{"compound": "reaction Al(CH3CH(CH2)CH3)3Cl* + Ti(CH3)Cl2* → Al(CH3CH(CH2)CH3)2Cl* + Ti(CH3CH(CH2)CH3)(CH3)Cl2* on Al-terminated γ-TiAl(110)", "method": "harmonic transition-state theory on RPBE//rev-vdW-DF2", "base-10 logarithm of the per-site reverse rate constant in s⁻¹ at 300 °C and unit coverages": 1.1}